Simulation summary

formula; space group; system; functional; remark; result; measured
Pb3Hg2S4Te; R3m; -; r²SCAN; -; "lattice parameter along the a axis 4.189 angstrom; unit-cell edge length c 50.87 angstrom; volumetric mass density 8.238 g/cm³; mean nearest-neighbour (NN) spacing 2.911 angstrom; shortest bond length from Hg to its first coordination sphere 2.813 angstrom; longest Hg–neighbour distance in the first coordination sphere 2.998 angstrom"; -
GaAlTe2; Cm; -; HSE06+D3; -; "lattice parameter along the a axis 7.073 angstrom; lattice parameter b 12.25 angstrom; unit-cell edge length c 8.961 angstrom; volumetric mass density 4.681 g/cm³; mean nearest-neighbour (NN) spacing 2.565 angstrom; lattice angle β of the conventional cell 105.3 °"; -
Al4CuIr3La2; P-4m2; -; r²SCAN; -; "lattice parameter along the a axis 4.233 angstrom; unit-cell edge length c 10.52 angstrom; volumetric mass density 9.042 g/cm³; mean nearest-neighbour (NN) spacing 2.654 angstrom"; -
C7H11NO5; P-1; uniaxially strained by +1% along [010]; r2SCAN+D3(BJ); -; "lattice parameter along the a axis 6.598 angstrom; lattice parameter b 7.070 angstrom; unit-cell edge length c 9.691 angstrom; volumetric mass density 1.520 g/cm³; mean nearest-neighbour (NN) spacing 1.093 angstrom; shortest bond length from C to its first coordination sphere 1.079 angstrom"; -
WVTa2N4; P3m1; -2.4% isotropic strain within the (0001) plane; r²SCAN; -; "lattice parameter along the a axis 2.793 angstrom; unit-cell edge length c 11.51 angstrom; volumetric mass density 13.94 g/cm³; mean nearest-neighbour (NN) spacing 2.139 angstrom; shortest bond length from N to its first coordination sphere 2.059 angstrom; longest N–neighbour distance in the first coordination sphere 2.225 angstrom"; -
Au3Ag; Pmm2; -; r²SCAN; -; "lattice parameter along the a axis 2.876 angstrom; lattice parameter b 4.830 angstrom; unit-cell edge length c 5.040 angstrom; volumetric mass density 16.58 g/cm³; mean nearest-neighbour (NN) spacing 2.876 angstrom"; -
ZrHf2Pb2O8; C2/m; -; r²SCAN; -; "lattice parameter along the a axis 12.38 angstrom; lattice parameter b 6.406 angstrom; unit-cell edge length c 5.530 angstrom; volumetric mass density 7.995 g/cm³; mean nearest-neighbour (NN) spacing 2.115 angstrom; lattice angle β of the conventional cell 110.2 °"; -
Ta2Nb2MoP5; P-6m2; -1.5% uniaxial strain along [11-20]; r²SCAN; -; "lattice parameter along the a axis 3.304 angstrom; unit-cell edge length c 33.02 angstrom; volumetric mass density 8.576 g/cm³; mean nearest-neighbour (NN) spacing 2.506 angstrom; shortest bond length from Ta to its first coordination sphere 2.520 angstrom; longest Ta–neighbour distance in the first coordination sphere 2.535 angstrom"; -
ScBr2I; C2/m; +2.4% isotropic strain within the (001) plane; HSE06+D3; -; "lattice parameter along the a axis 6.929 angstrom; lattice parameter b 12.56 angstrom; unit-cell edge length c 6.927 angstrom; volumetric mass density 3.815 g/cm³; mean nearest-neighbour (NN) spacing 2.722 angstrom; shortest bond length from I to its first coordination sphere 2.896 angstrom"; -
W2Mo2SeTe7; P3m1; -; r2SCAN+rVV10; -; "lattice parameter along the a axis 3.515 angstrom; unit-cell edge length c 28.16 angstrom; volumetric mass density 8.439 g/cm³; mean nearest-neighbour (NN) spacing 2.696 angstrom; shortest bond length from Se to its first coordination sphere 2.571 angstrom; longest Se–neighbour distance in the first coordination sphere 2.571 angstrom"; -
Pt2Co4Fe2Mn; P3m1; -; GGA-PBEsol; -; "lattice parameter along the a axis 2.616 angstrom; unit-cell edge length c 18.30 angstrom; volumetric mass density 12.13 g/cm³; mean nearest-neighbour (NN) spacing 2.468 angstrom; shortest bond length from Fe to its first coordination sphere 2.427 angstrom; longest Fe–neighbour distance in the first coordination sphere 2.656 angstrom"; -
iron(II) sulfide; P-6m2; -; GGA-PBEsol; not the ground state; "lattice parameter along the a axis 3.154 angstrom; unit-cell edge length c 2.954 angstrom; volumetric mass density 5.735 g/cm³; mean nearest-neighbour (NN) spacing 2.345 angstrom; shortest bond length from Fe to its first coordination sphere 2.345 angstrom; longest Fe–neighbour distance in the first coordination sphere 2.345 angstrom"; FeS (troilite, P-62c): density 4.839 g/cm³ (X-ray density)
C2Cl4N3P; Cmcm; at 1.5 GPa; HSE06+D3; -; "lattice parameter along the a axis 6.878 angstrom; lattice parameter b 12.61 angstrom; unit-cell edge length c 8.414 angstrom; volumetric mass density 2.173 g/cm³; mean nearest-neighbour (NN) spacing 1.549 angstrom; shortest bond length from P to its first coordination sphere 1.607 angstrom"; -
GaCo8; I4/mmm; -; r²SCAN; -; "lattice parameter along the a axis 7.514 angstrom; unit-cell edge length c 3.542 angstrom; volumetric mass density 8.986 g/cm³; mean nearest-neighbour (NN) spacing 2.435 angstrom"; -
GaLuB2O6; R-3; +3% isotropic strain within the (0001) plane; r²SCAN; -; "lattice parameter along the a axis 4.881 angstrom; unit-cell edge length c 14.85 angstrom; volumetric mass density 5.890 g/cm³; mean nearest-neighbour (NN) spacing 1.543 angstrom; shortest bond length from O to its first coordination sphere 1.391 angstrom; longest O–neighbour distance in the first coordination sphere 1.391 angstrom"; -
InAu2Pd; P3m1; -; r²SCAN; -; "lattice parameter along the a axis 3.106 angstrom; unit-cell edge length c 8.710 angstrom; volumetric mass density 14.04 g/cm³; mean nearest-neighbour (NN) spacing 2.783 angstrom; shortest bond length from In to its first coordination sphere 2.731 angstrom; longest In–neighbour distance in the first coordination sphere 3.106 angstrom"; -